Simulation summary

HSE06 hybrid DFT predicts that trigonal Mg₂CdO₃ [P3̄m1, No. 164] has a calculated lowest direct band-gap energy E_dir of 3.635 eV.